First-principles data

[DD-r²SCANH] TeAsCl [P6_3mc, no. 186]: calculated smallest direct gap = 1.835 eV
[HSE03] Al5AsSb4 [R3m, no. 160], (0001)-plane biaxial strain: -2.4%, cell clamped out of plane: calculated smallest direct gap = 1.059 eV
[HSE06] Rb2TeO2F4 [I4/m, no. 87]: calculated smallest direct gap = 5.339 eV
[M08-HX] Al5Ga3N8 [P3m1, no. 156]: calculated smallest direct gap = 7.290 eV